DyBi2O4I in P4/mmm, I vacancy by DD-RSH-CAM (remark: 4f levels left out) → transition level above valence band (+1/0) 2.60 eV, transition level below conduction band (+1/0) 0.00 eV
wurtzite gallium(III) arsenide in P63mc, #186, Sn on the Ga site (SnGa) by DD-RSH-CAM → transition level above valence band (+1/0) 1.52 eV, transition level below conduction band (+1/0) 0.00 eV [measured: GaAs (F-43m): defect level below the conduction band = 5.817 meV (for Sn, donor, Ga site), defect level below the conduction band = 5.82 meV (for Sn, donor, Ga site)]
Ba2SiSe4 in P21/m, #11, N on the Se site (NSe), site 4f at 0.01 0.51 0.28 by r2SCAN+rVV10 with HSE06 band edges (remark: further charges may be stable) → transition level above valence band (0/-1) 0.90 eV, transition level below conduction band (0/-1) 2.35 eV
cadmium zinc sulfide CdZnS2 in P-4m2, #115, interstitial S (S_i) by HSE → transition level above valence band (+1/0) 0.50 eV, transition level below conduction band (+1/0) 2.04 eV
MgTe2O5 in Pbcn, #60, interstitial Te (Te_i) by HSE (remark: further charges may be stable) → transition level above valence band (-2/-4) 2.57 eV, transition level below conduction band (-2/-4) 0.80 eV
α-titanium nitride bromide, C on the N site (CN) by r2SCAN+rVV10 with HSE06 band edges (remark: further charges may be stable) → transition level above valence band (+3/-1) 0.88 eV, transition level below conduction band (+3/-1) 0.72 eV
HfO2 in Pca21, La on Hf's site next to Y on Hf's site by HSE → transition level above valence band (0/-2) 1.10 eV, transition level below conduction band (0/-2) 4.99 eV
BaSb2Se4 in P21/c, #14, Te on the Sb site (TeSb), site 4e at 0.01 0.51 0.36 by HSE → transition level above valence band (+1/-1) 0.93 eV, transition level below conduction band (+1/-1) 0.72 eV
Ag2BeGeS4 in I-4, #82, Sb on the Ge site (SbGe) by r2SCAN with HSE06 band edges → transition level above valence band (+1/0) 1.36 eV, transition level below conduction band (+1/0) 1.29 eV, transition level above valence band (0/-1) 1.64 eV, transition level below conduction band (0/-1) 1.02 eV
AlSnSbO6 in P-31c, Sb vacancy by DD-RSH-CAM → transition level above valence band (0/-1) 3.34 eV, transition level below conduction band (0/-1) 1.64 eV, transition level above valence band (-1/-2) 3.85 eV, transition level below conduction band (-1/-2) 1.12 eV, transition level above valence band (-2/-5) 4.41 eV, transition level below conduction band (-2/-5) 0.57 eV
sulvanite Cu3VS4, interstitial Cu (Cu_i) by r2SCAN with HSE06 band edges → transition level above valence band (+1/0) 1.40 eV, transition level below conduction band (+1/0) 0.64 eV
silver metaphosphate in P21/c, #14, H in an interstitial position (H_i) by HSE → transition level above valence band (+1/-1) 2.87 eV, transition level below conduction band (+1/-1) 0.96 eV
Mg2CdZn2Te5 in I-4m2, Al on Zn's site by HSE (remark: further charges may be stable) → transition level above valence band (+1/-1) 2.28 eV, transition level below conduction band (+1/-1) 0.04 eV
Ag2CdSnSeS3 in Cm, #8, Al on the Sn site (AlSn) by r2SCAN+rVV10 with HSE06 band edges → transition level above valence band (0/-1) 0.06 eV, transition level below conduction band (0/-1) 1.06 eV
ordered AgIn$_{0.5}$Ga$_{0.5}$Se$_{2}$ in I$\bar{4}$, #82, erbium substitutional on silver, Wyckoff position 2a (0, 0, 0) by r2SCAN+rVV10 with HSE06 band edges (remark: further charges may be stable; 4f levels left out) → transition level above valence band (+2/+1) 1.14 eV, transition level below conduction band (+2/+1) 0.05 eV, transition level above valence band (+1/0) 1.17 eV, transition level below conduction band (+1/0) 0.01 eV
magnesium cadmium telluride MgCd3Te4 in Amm2, #38, Cd vacancy (VCd), site 2a at 0 0 0.5 by r2SCAN+rVV10 with HSE06 band edges (remark: further charges may be stable) → transition level above valence band (+2/0) 0.22 eV, transition level below conduction band (+2/0) 1.70 eV, transition level above valence band (-1/-2) 0.82 eV, transition level below conduction band (-1/-2) 1.10 eV
baddeleyite (zirconium dioxide), N on the O site complexed with Sc on the Zr site (NO–ScZr) by HSE (remark: N_O–Sc_Zr(+4) may not be converged; the host may rearrange around N_O–Sc_Zr(+3)) → transition level above valence band (+4/+3) 1.20 eV, transition level below conduction band (+4/+3) 4.01 eV
Cs3B6H12Se4Br in P63mc, Br vacancy by HSE (remark: further charges may be stable) → transition level above valence band (+1/0) 4.25 eV, transition level below conduction band (+1/0) 1.37 eV
CuBSe2 in Pna21, #33, Se vacancy (VSe), site 4a at 0.11 0.14 0.61 by r2SCAN with HSE06 band edges (remark: further charges may be stable) → transition level above valence band (+2/0) 0.27 eV, transition level below conduction band (+2/0) 2.34 eV, transition level above valence band (0/-2) 1.05 eV, transition level below conduction band (0/-2) 1.56 eV
barium yttrium copper selenide BaYCuSe3 in Cmcm, #63, Mg on the Y site (MgY) by r2SCAN+rVV10 with HSE06 band edges → transition level above valence band (0/-1) 0.04 eV, transition level below conduction band (0/-1) 1.74 eV
β-NaFeO2-type cadmium germanium nitride, In on the Cd site (InCd) by r2SCAN with HSE06 band edges → transition level above valence band (+1/0) 2.25 eV, transition level below conduction band (+1/0) 0.02 eV
Ba2InO3F in P4/nmm, #129, O-on-F antisite defect (OF) by r2SCAN with HSE06 band edges (remark: further charges may be stable) → transition level above valence band (0/-1) 0.70 eV, transition level below conduction band (0/-1) 2.92 eV
Ag4HgGe2S7 in Cc, Ag vacancy, site 4a at 0.21 0.31 0.07 by HSE → transition level above valence band (+1/-1) 0.49 eV, transition level below conduction band (+1/-1) 1.13 eV
TiSiO4 in F-43m, Al on Ti's site by HSE (remark: further charges may be stable) → transition level above valence band (0/-1) 1.06 eV, transition level below conduction band (0/-1) 4.79 eV